Simulation summary

crystal, system, functional, remark, SiF2 height at 7.51 fs relative to its initial position [angstrom], SiF2 height at 16.49 fs relative to its initial position [angstrom], SiF2 height at 26.23 fs relative to its initial position [angstrom], SiF2 height at 42.73 fs relative to its initial position [angstrom], SiF2 height at 84.73 fs relative to its initial position [angstrom], SiF2 height at 200.23 fs relative to its initial position [angstrom]
"α-quartz SiO2(0001) with 9.7 geminal silanols per nm², then modified (OH replaced by F: 6.3 per nm²)", "recoil ejection of SiF2 from the surface, single 17.77 eV recoil event, entire SiF2 fragment knocked perpendicularly away from the surface, initially held by 2 Si–O bonds with its Si atom 1.28 Å lower than the highest atom, lateral cell area 1.44 nm², 0 K", r2SCAN molecular dynamics, "may be off, as the trajectory didn't conserve energy well", 0.53, 1.07, 1.53, 2.03, 2.50, 3.00